DFT results

A two-dimensional crystal of SnSb2S2Te2 (No. 160) (2 layers) was studied in DFT (LDA) (remark: doubtful), where its electron affinity equals 5.16 eV.
Na2BiSbO4 (C2) was studied in DFT (PBE), where its V/N equals 16.1 Å^3/atom.
A (110) slab of ZnSe (zinc monoselenide) (5.9 Å film) was studied in PET-OMat-S (machine-learned potential), where its specific surface energy equals 0.33 J/m^2. As measured, it has a surface energy of 0.6 J/m² ((110) face, fracture energy, fracture experiments).
Within HSEsol, HfTi3O8 (I-42m) is found to have a computed bandgap energy of 3.96 eV.
Within DFT (PBE), the (100) surface of LaSi2TaO8 (I-4m2) (6.9 Å film) is found to have an ionization energy of 7.21 eV.
Within DFT (r2SCAN), InAlO3 (Cm) (remark: doubtful) is found to have a mh* (harmonic average over directions) of 3.073 m₀.
Within DFT (LDA), a two-dimensional crystal of SnAsSe3 (No. 148) (2 layers) is found to have an ionization energy of 5.20 eV.
Within DFT (LDA), a neutral S-on-Cu antisite defect in CuCrS2 (copper chromium disulfide) (No. 160) (28-atom cell) is found to have a net spin magnetisation per cell of 20 μ_B and a largest atomic spin magnetic moment of 3.070 μ_B.
A neutral As-on-Al antisite in AlAs (Imm2) (under -1.6% of biaxial strain in the (110) plane, 32-atom cell, Al-rich) was studied in MACE-MPA-0 (machine-learned potential), where its E_form equals 2.73 eV.
Within DFT (LDA), a sheet of ScSbSe2Te (R3m) (1 layer) (remark: doubtful) is found to have an ionization energy of 4.87 eV.
ordered HgTe0.75Se0.25 (No. 215) was studied in DFT (PBE), where its bulk modulus K equals 36 GPa.
Within DFT (PBE), a (10-10) slab of NiPd (No. 164) (4.7 Å film) is found to have an average nearest-neighbor distance of 2.481 angstrom, a film thickness measured between the outermost atomic centers of 3.220 angstrom and a shortest nearest-neighbor distance of 2.407 angstrom.
A substitutional Si impurity (site 2 of 2) in 4H-germanium (1 in 32) was studied in HSEsol, where its computed largest gap near EF equals 0.610 eV and its computed gap between the highest occupied and lowest unoccupied levels equals 0.610 eV.
The (10-10) surface of wurtzite GaP (P63mc) (10.0 Å film) was studied in HSE06@PBE, where its electron affinity equals 3.52 eV. In experiments on GaP (cubic, F-43m), the electron affinity is 4 eV.
A two-dimensional crystal of WSSe (No. 164) (4 layers) was studied in PET-OMat-S+D3(BJ) (machine-learned potential), where its energy of cleavage equals 0.60 J/m^2.
FeCoTi2 (No. 225) was studied in PET-OMat-S (machine-learned potential), where its Hill shear modulus equals 64.99 GPa, its E_VRH equals 172.2 GPa, its energy relative to the composition-weighted average of FeTi and CoTi in their Pm-3m forms equals 8.909 meV/atom, its polycrystalline Poisson's ratio ν (Hill average) equals 0.325, its longitudinal acoustic velocity (polycrystalline average) equals 6.113 km/s and its aggregate shear-wave velocity VS equals 3.115 km/s.